Interstitial N in La4Ti3O12 in R-3 was studied in r2SCAN, against HSE06's band edges, where its donor ionisation energy (EC − ED) equals 2.34 eV, its defect acceptor level above the valence band edge equals 2.24 eV and its deepest defect level measured from the nearest band edge equals 2.24 eV.

A (021)-oriented surface of La3AuO in Pnma was studied in r²SCAN, where its γ_surf equals 0.90 J m⁻².

An As vacancy in ZnInGeAs3 in Cm was studied in a hydrogen-like model (on r2SCAN+rVV10's band mass) (remark: a hydrogen-like estimate), where its depth of the deepest anion vacancy level from the nearest band edge (HSE06) equals 0.05 eV.

Ag16Zn8FeSn7Te8S24 in Cm was studied in r2SCAN+rVV10 (remark: the magnetic order is undecided), where its net magnetization equals 0.07 μB per atom.

Within r2SCAN+rVV10, Ge7Si in P-43m is found to have a B0 of 77 GPa.

Nb2Pt in P42/mnm was studied in r²SCAN, where its B0 equals 226 GPa.

Within r²SCAN, a (100)-oriented surface of Hf3ZrO in Cm (remark: on the Hf3Zr side of (100), with the saddle 0.72 eV below the gas) is found to have an energy barrier for dissociating gaseous NH3 on the surface (r²SCAN) of 0.00 eV.

RbKZnI4 in P21/m was studied in HSE, where its calculated electronic band gap equals 4.20 eV.

Co12Pt17 in I-43m was studied in r²SCAN, where its crystal density equals 16.78 g/cm^3, its decomposition energy (negative if stable) equals 69 meV atom⁻¹, its E_coh equals 5.36 eV/atom and its electronic density of states at the Fermi level N(EF) equals 0.71 per eV per atom.

A (011)-oriented surface of Ba2Ag5Sn3 in Ibam was studied in r2SCAN+rVV10, where its E_vac − EF equals 3.47 eV.

A (100)-oriented surface of CaCu3Mn2Ru2O12 in Pn-3 was studied in r²SCAN, where its γ_surf equals 1.38 J m⁻².

A (010)-oriented surface of Sc4As3S in Cmmm was studied in r²SCAN, where its γ_surf equals 0.72 J m⁻².

Within r2SCAN+rVV10, a (10-1)-oriented surface of Na2PdBr6 in P21/c is found to have a γ_surf of 0.25 J m⁻².

NaV4O8 in I4/m was studied in r²SCAN, where its largest atom-resolved magnetic moment equals 0.97 μB, its magnetisation μ0M equals 0.42 T, its magnitude of the spin polarization at the Fermi level equals 100 % and its FM stabilisation energy against the most favourable competing order equals 15 meV per magnetic atom.

Al incorporated on the Ti sublattice in BaTi6O13 in P-1 was studied in r2SCAN, against HSE06's band edges, where its donor ionisation energy (EC − ED) equals 3.01 eV, its deepest defect level measured from the nearest band edge equals 1.30 eV and its dopant acceptor ionisation energy from the valence-band edge equals 1.30 eV.

A (111)-oriented surface of ordered Ta0.25Nb0.75 in Fm-3m was studied in r²SCAN, where its γ_surf equals 2.59 J m⁻².